{"formula": "WC (10-10) covered by LaLuO₃ (100)", "xc": "r2SCAN+rVV10", "remark": "an idealized interface; this method failed its lab check", "inverse interface capacitance with relaxed ions [m²/F]": 0.6, "added equivalent oxide thickness with relaxed ions [Å]": 0.2}
{"formula": "P31c Si3N4(10-10) on Fm-3m Rh(110)", "xc": "r2SCAN+rVV10", "remark": "an idealized interface; this method failed its lab check", "inverse interface capacitance with relaxed ions [m²/F]": -1.8, "added equivalent oxide thickness with relaxed ions [Å]": -0.6}
{"formula": "MoN (10-10) covered by t-ZrO₂ (001)", "xc": "r2SCAN+rVV10", "remark": "an idealized interface; this method failed its lab check", "inverse interface capacitance with relaxed ions [m²/F]": -1.0, "added equivalent oxide thickness with relaxed ions [Å]": -0.3}
{"formula": "NiSi (001) covered by Si₂N₂O (110)", "xc": "r2SCAN+rVV10", "remark": "an idealized interface; this method failed its lab check", "inverse interface capacitance with relaxed ions [m²/F]": 0.0, "added equivalent oxide thickness with relaxed ions [Å]": 0.0}
{"formula": "NiAl (110) covered by SrHfO₃ (001)", "xc": "r2SCAN+rVV10", "remark": "an idealized interface; this method failed its lab check", "inverse interface capacitance with relaxed ions [m²/F]": 0.9, "added equivalent oxide thickness with relaxed ions [Å]": 0.3}
{"formula": "Fm-3m BaF2(111) on Pm-3m RuAl(111)", "xc": "r2SCAN+rVV10", "remark": "an idealized interface; this method failed its lab check", "inverse interface capacitance with relaxed ions [m²/F]": -1.0, "added equivalent oxide thickness with relaxed ions [Å]": -0.3}
{"formula": "RuAl (100) covered by AlN (10-10)", "xc": "r2SCAN+rVV10", "remark": "an idealized interface; this method failed its lab check", "inverse interface capacitance with relaxed ions [m²/F]": -1.5, "added equivalent oxide thickness with relaxed ions [Å]": -0.5}
{"formula": "P3121 GeO2(10-10) on P-6m2 WN(0001)", "xc": "r2SCAN+rVV10", "remark": "an idealized interface; this method failed its lab check", "inverse interface capacitance with relaxed ions [m²/F]": -1.0, "added equivalent oxide thickness with relaxed ions [Å]": -0.4}